Simulation summary

- Ni2Fe3Cr(PO4)6 (R3): r²SCAN+U N_v at 300 K 1.7e+20 per cm³, valence-band separation E_v1 − E_v2 within the VBM spin channel 0.01 eV, energy separation between the spin-up and spin-down valence-band maxima 0.07 eV
- La5Ag2Au5 (C2/m): r2SCAN ρλ along the worst axis 36.5 ×10⁻¹⁶ Ω m²
- Ta3VMo (C2/m): r2SCAN EFG tensor eigenvalue V_zz for V 0.81 ×10²¹ V/m², asymmetry parameter of the electric field gradient at V 0.43, size of the V NMR quadrupolar coupling C_Q 1.01 MHz, highest ν_NQR(V) 0.213 MHz, EFG tensor eigenvalue V_zz for Mo 0.52 ×10²¹ V/m², asymmetry parameter of the electric field gradient at Mo 0.28
- Na2Ga2SeS2 (C2/m): r2SCAN electron DOS effective mass 0.33 mₑ, conduction band effective density of states N_c at 300 K 4.8e+18 per cm³, energy offset of the second conduction band from the first 1.13 eV, effective mass (holes) 0.79 mₑ, m*_DOS,h 1.7 mₑ, N_v at 300 K 5.7e+19 per cm³